| formula | case | method | remark | base-10 log of the elementary-step rate constant, in s⁻¹, from the adsorbed initial state at 400 °C |
|---|---|---|---|---|
| α-cristobalite SiO2(101) surface with 4.9 single silanol groups/nm² | reaction B-O-H* + AlMe3 → B-O-AlMe2* + CH4 (next cycle's ligand exchange; following O-H* + BCl3 → O-BCl2* + HCl and then O-BCl2* + H2O → O-BCl(OH)* + HCl and then O-BCl(OH)* + H2O → O-B(OH)2* + HCl; the grafted B is bonded to one O of the surface), 1.63 nm² cell | transition-state theory on HSE06-D3(BJ)//r²SCAN+rVV10 | r2SCAN+rVV10 missed its lab check on barriers | 8.6 |